Simulation summary

Calculations on Bi2Ir2O7 pyrochlore ((111) biaxial strain, ε∥ = +1.5%, ε⊥ = 0) with r2SCAN yield a density of electronic states g(E) within roughly 0.4 eV on either side of the Fermi level of 0.349 states/eV per atom, an energy relative to the unstrained structure of 7.473 meV atom⁻¹ and an average of the two in-plane principal stresses (tension taken as positive) of 6.540 GPa.